We ran HSE06 ΔSCF on r²SCAN+rVV10 geometries on a surface Zn atom (bonded to 3 O, and to O of the adsorbate; 1.2 Å below the adsorbate-free surface's top heavy atom) beside the adsorbed product of the step O-H* + Ti(OiPr)4 → O-Ti(OiPr)3* + iPrOH on hydroxylated (0001) surface of wurtzite ZnO with 5.6 bridging OH groups per nm² (surface coverage 0.92 nm⁻²) (remark: its lab check passed, but had no case like this; the slab has an unscreened polarization field; the slab's own field lowers the top's lines by roughly 0.2 eV against the substrate's; its calibration, in a metal, may not carry over; the product may have lower forms) and found that its Zn 2p3/2 BE (vs. E_vac of the adsorbate-free surface, one-point calibration to experiment) is 1024.37 eV.